gaseous GeCl(OEt), name: chloro(ethoxo)germanium / G0W0@ωB97X-D3(BJ)//ωB97X-D3(BJ) / binding energy of occupied level 7, counted from the highest, with levels of like energy grouped 14.4 eV / binding energy of occupied level 8, counted from the highest, with levels of like energy grouped 15.3 eV / binding energy of occupied level 9, counted from the highest, with levels of like energy grouped 16.3 eV / binding energy of occupied level 10, counted from the highest, with levels of like energy grouped 17.6 eV